{"formula": "CaMg2Co", "sg": "Cmcm", "xc": "PBEsol+DMFT", "highest long-lived on-site d-electron moment in the paramagnetic (PM) phase [Bohr magnetons]": 0.393, "max. d-shell μ_inst [Bohr magnetons]": 1.284, "quasiparticle mass renormalization": 1.561}
{"formula": "LaCoSi2", "sg": "#63", "xc": "PBEsol+DMFT", "highest long-lived on-site d-electron moment in the paramagnetic (PM) phase [Bohr magnetons]": 0.321, "max. d-shell μ_inst [Bohr magnetons]": 1.405, "quasiparticle mass renormalization": 1.501}